First-principles data

crystal & space group & theory & reflectance (450 nm) [%] & reflectance (550 nm) [%] & reflectance (633 nm) [%] & reflectance (650 nm) [%] \\
\hline
Ag6 N1 O11 Tl1 & #42 & r2SCAN meta-GGA & 28 & 39 & 28 & 27 \\